Ra3Sn2S7 [P21/c], K on Ra's site by the study of a defect (r²SCAN+rVV10, against HSE06's band edges, with one trapped carrier's self-interaction removed) → impurity formation energy for a Fermi level at the center of the band gap -0.01 eV
Al8SbAs7 [F-43m], Be on Al's site by the study of a defect (r²SCAN, against HSE06's band edges) → impurity formation energy for a Fermi level at the center of the band gap 0.33 eV
AgCd2AlTe4 [I-42m, No. 121], Na_Cd defect by the study of a defect (r²SCAN+rVV10, against HSE06's band edges) → impurity formation energy for a Fermi level at the center of the band gap 0.42 eV
TiNF [Pmmn, No. 59], Al_Ti defect by the study of a defect (r²SCAN+rVV10, against HSE06's band edges) → impurity formation energy for a Fermi level at the center of the band gap 2.29 eV
15R-ZnS [R3m, No. 160], Li_Zn defect by the study of a defect (r²SCAN, against HSE06's band edges, with one trapped carrier's self-interaction removed) → impurity formation energy for a Fermi level at the center of the band gap -0.19 eV
ZrSnO4 [Cmmm], Sc on Zr's site by the study of a defect (r²SCAN, against HSE06's band edges, with one trapped carrier's self-interaction removed) → impurity formation energy for a Fermi level at the center of the band gap 0.46 eV
Sr2HfO4 [P42/ncm, No. 138], Na_Sr defect by the study of a defect (r²SCAN, against HSE06's band edges, with one trapped carrier's self-interaction removed) → impurity formation energy for a Fermi level at the center of the band gap -0.09 eV